First-principles data

Compound & Symmetry & Case & Method & Remark & Result \\
\hline
Ti3SiO(110) slab & Cmcm, #63 & d_slab = 6.0 Å & HSE & - & average DOS within approximately ±0.2 eV of the Fermi level 0.506 states/eV per atom \\
Pt2AuSn6 & P-31m, #162 & - & SevenNet-l3i5 (machine-learned potential) & without LO-TO splitting & highest phonon wavenumber at q = 0 (without LO–TO splitting) 157 1/cm \\
Ca2AgCu3P4 & P-4m2, #115 & Sb substituting for P (Sb(P)) (site 3 of 3), 25% Sb-doped & r²SCAN & - & a 4.198 Å; lattice constant c 10.26 Å; ⟨d_NN⟩ (dopant site, 5-fold coordination) 2.726 Å; per-atom volume change ΔV/V_0 8.791 % \\
Cu3NiTe2Se2 & Cmm2, #35 & - & AM05 & - & V/N 21.0 Å³/atom \\
WCoPt2(100) slab & I4/mmm, #139 & d_slab = 3.8 Å & PBEsol+DMFT & - & max. long-lived d moment (PM state) 1.675 μB; largest instantaneous d-shell magnetic moment 1.905 μB \\
ZrTa2Nb3 & P4/mmm & neutral Zr vacancy, 24-atom cell & HSE & - & average DOS within approximately ±0.4 eV of the Fermi level 1.127 states/eV per atom \\
ordered Al0.5In0.5O & I4mm, #107 & - & RPA@r2SCAN & - & mixing energy relative to InO and AlO in the I4/mmm structure -29.52 meV per atom \\
Zr2Ti3NbN6 & Pm, #6 & - & r²SCAN & - & a 5.381 Å; lattice parameter b 3.095 Å; lattice constant c 7.623 Å \\
Nb2Tl5S4Br9 & Immm, #71 & I substituting for Br (I(Br)) (site 1 of 3), 11.1% I-doped & DD-RSH-CAM+SOC & doubtful: the k-mesh, or the interpolation on it, may be too coarse & calculated width of the largest electronic gap close to E_F 3.298 eV; calculated HOMO-LUMO gap 3.298 eV \\
ThPbI2Br4 & Cc, #9 & - & GGA-PBEsol & - & formation energy -1.42 eV/atom \\
Ti2W3C2N3 & P3m1 & - & BLYP & doubtful & maximum local spin moment 0.003 μB \\
ordered BiPTe0.75S0.25 & Pm, #6 & - & GGA-PBEsol & - & formation energy 0.02 eV/atom \\
Sb2TeSe4 & C2/m, #12 & - & SevenNet-l3i5+D3(BJ) (machine-learned potential) & - & incompressibility 13 GPa \\
silver tetracyanoborate & P-43m, #215 & Ga substituting for N (Ga(N)), 1-in-16 replacement & SevenNet-0 (machine-learned potential) & - & energy of substitution 2.54 eV \\
ZrNiCuAl & F-43m & Ag substituting for Cu, 1 in 8 & GGA-PBEsol & - & average DOS within approximately ±0.4 eV of the Fermi level 0.473 states/eV per atom \\
Sc2Co6B & Fm-3m & neutral Sc vacancy, 36-atom cell, from the pure elements & GGA-PBEsol & doubtful: the cells may be in different spin or electronic states, so their differences needn't come from the stated change & formation energy E_f 4.14 eV \\
Pb5Sn2S7 & P-1, #2 & neutral Pb-site vacancy (V(Pb)) (site 3 of 3), 28-atom supercell, elemental reference states & LDA & doubtful: it includes the strain energy of another functional's geometry & formation energy E_f 1.84 eV \\
ordered In4.5Ga0.5Sn & P4/mmm, #123 & neutral Sn-on-In antisite defect (Sn(In)) (site 2 of 4), 24-atom supercell, elemental reference states & HSE & doubtful: it includes the strain energy of another functional's geometry & formation energy E_f 0.12 eV \\
ordered Ta0.5Nb0.5Pd5Ag2 & Cmmm, #65 & - & LDA & - & average DOS within approximately ±0.4 eV of the Fermi level 0.464 states/eV per atom \\
NiAs-type palladium monotelluride(10-10) slab & - & d_slab = 10.8 Å & SOGGA & - & average DOS within approximately ±0.2 eV of the Fermi level 0.462 states/eV per atom \\
Ti4As3 & I-43d, #220 & Sc substituting for Ti (Sc(Ti)), 1-in-16 replacement & PBEsol+DMFT & - & max. long-lived d moment (PM state) 0.205 μB; largest instantaneous d-shell magnetic moment 1.662 μB \\
ordered HfS0.75SeTe0.25 & Pm, #6 & neutral Se-on-S antisite defect (Se(S)) (site 3 of 3), 24-atom supercell, elemental reference states & TM & doubtful: it includes the strain energy of another functional's geometry & formation energy E_f 0.45 eV \\
Ba6Zn6Ge3SnSi2 & P-62m, #189 & - & r²SCAN & - & V/N 28.1 Å³/atom \\
Mn3Ga & Pm-3m & - & PET-OMat-S (machine-learned potential) & - & V/N 12.1 Å³/atom \\
GeSiC3 & R-3m & P substituting for Si, 1 in 8 & MS-B86bl & doubtful: it includes the strain energy of another functional's geometry & energy of substitution 1.36 eV \\
potassium cadmium trichloride & Imma, #74 & Zn substituting for Cd (Zn(Cd)), 1-in-6 replacement & GGA-PBEsol & - & a 7.199 Å; lattice parameter b 10.09 Å; lattice constant c 7.225 Å; ⟨d_NN⟩ (dopant site, 6-fold coordination) 2.677 Å; per-atom volume change ΔV/V_0 -0.346 % \\
ordered MgTe0.75Se0.25 & Pm-3m, #221 & - & r²SCAN & - & calculated band gap 0.94 eV \\
ZrIrCoZn & F-43m & - & GGA-PBEsol & - & formation energy -0.46 eV/atom \\
ordered BeZnTe1.5S0.5 & Cm, #8 & - & GGA-PBEsol & - & incompressibility 59 GPa \\
vanadium diselenide & C2/m, #12 & - & PBEsol+DMFT & - & max. long-lived d moment (PM state) 0.570 μB; largest instantaneous d-shell magnetic moment 1.931 μB; quasiparticle mass enhancement 1.435 \\
NiZnGa & P42/mmc, #131 & neutral Zn-on-Ni antisite defect (Zn(Ni)), 24 atoms/cell & HSE & - & average DOS within approximately ±0.4 eV of the Fermi level 0.267 states/eV per atom \\
YAlSi & P31m, #157 & neutral Si-on-Al antisite defect (Si(Al)), 54 atoms/cell & r²SCAN & - & average outward displacement of the defect's nearest neighbors 0.099 Å; maximum host-atom displacement 0.158 Å \\